DFT results

compound, space group, system, method, remark, result
rutile TiO2–SiO2 with (101) superlattice ordering, -, "2 and 1 cation planes in turn, stress-free, space group P21/c, the ideal rutile cell's axes, single domain at 0 K and fixed strain", r²SCAN+rVV10 with PBEsol's Born charges and ε∞, this method missed its lab check; undoped rutile TiO2 comes out much too soft, static relative permittivity εr (lowest principal value) 33.5; middle eigenvalue of the static dielectric tensor 39.7; largest principal static dielectric constant 49.6
gas-phase reaction Ti(NHtBu)(OMe)3 → Ti(NH2)(OMe)3 + Me2C=CH2, -, -, PBE0-D3(BJ), -, magnitude of the imaginary vibrational frequency at the first-order saddle point 842 1/cm; internuclear distance of the partially broken C-H bond in the activated complex 1.737 angstrom; internuclear distance of the partially broken N-C bond in the activated complex 1.590 angstrom; N-H distance of the forming bond at the TS 1.121 angstrom
amorphous Al2O3 with 7.2 OH per nm², -, "reaction O-H* + MoO2Cl2 → O-MoO2Cl* + HCl at a full inhibitor layer of methanesulfonic acid (bound by MeSO3H + OH* → CH3SO3* + H2O; 3.6 per nm²), less one molecule per cell,, 1.11 nm² cell, gas at 10 Pa", transition-state theory on r²SCAN+rVV10, not checked against measurements; one patch of a glass that a learned potential made; the slab has a lower form; with estimated vibrations, "log10 of the net rate per site in s⁻¹ at 250 °C, ignoring competing reactions -0.7; log10 of the net rate per site in s⁻¹ at 400 °C, ignoring competing reactions -0.7; log10 of the net rate per site in s⁻¹ at 550 °C, ignoring competing reactions -0.6"
monoclinic indium gallium zinc oxide (InGaZnO4), No. 10, "point defect Re(Ga), with its cations ordered, in its lowest form at each charge", DFT-HSE06, not checked against measurements, "V_rel (q = +2, EF = VBM) 11.1 Å3; relaxation volume for q = +2, EF at the CBM 18.5 Å3"
clean Si(001)-(2×1) under −3.0% biaxial strain, -, "reaction Si2H6(g) → Si2H5* + H* (dissociative adsorption) at the two atoms of one dimer (bare Si and bare Si), 2.22 nm² cell", transition-state theory on r²SCAN+rVV10, this method missed its lab check on barriers, "log10(rate/s⁻¹) per free site from the gas at 1 Torr, 400 °C 3.9; log10(rate/s⁻¹) per free site from the gas at 1 Torr, 600 °C 3.2; log10(rate/s⁻¹) per free site from the gas at 1 Torr, 800 °C 2.9; log10(rate/s⁻¹) per free site from the gas at 1 Torr, 1000 °C 2.7; log10 of the surface reaction rate constant in s⁻¹, starting from the adsorbed state, at 400 °C 10.2; log10 of the surface reaction rate constant in s⁻¹, starting from the adsorbed state, at 600 °C 10.5"
Mo(110) slab with a p(2×1) array of O adatoms in threefold-coordinated hollows (½ monolayer), -, "surface Mo atom (bonded to H, O and 10 Mo; 1.2 Å below the adsorbate-free surface's top heavy atom) beside reacted MeSH (split into CH3S (on Mo) and H (on Mo)), coverage 0.89 per nm²", r²SCAN ΔSCF on r²SCAN+rVV10 geometries, "its lab check passed, but had no case like this; other products may be lower", "Mo 3d5/2 BE (vs. EF, one-point calibration to experiment) 228.08 eV; XPS chemical shift of Mo 3d5/2 from the substrate component 0.18 eV; initial-state component of the Mo 3d5/2 binding energy shift with respect to the substrate line 0.28 eV; ΔBE_final(Mo 3d5/2) vs. substrate peak -0.10 eV"
amorphous In2O3, -, "O atom (bonded to 4 In; 2.64 Å from the defect) at interstitial H (charge -1; as a hydroxyl; nearest metals In at 2.5 Å, In at 2.5 Å, In at 2.6 Å, In at 2.8 Å and In at 2.8 Å)", DFT-r2SCAN, "such values missed their lab check; a learned potential made the glass; it may ionize in a larger cell; metals trap two of the electrons, and in HSE06 such forms are almost never as stable as charge +1; includes a lasting rearrangement of the glass", NQCC C_Q for ¹⁷O -3.77 MHz; asymmetry parameter of the nuclear quadrupole interaction 0.41
bare Cu2O(111), -, "ordered monolayer of the thiol C12H26S (R-SH → RS* + H*, R = dodecyl, H* on a surface anion)", BEEF-vdW on rev-vdW-DF2 geometries, "this kind of calculation missed its lab check; a non-stoichiometric surface may be more stable; at one density or more, the molecules pull a cation off the surface, and may etch it; at one density or more, includes a rearrangement of the surface", "molecular surface concentration (3.23 or 4.84, whichever has the lower energy per molecule) 3.23 molecules/nm²"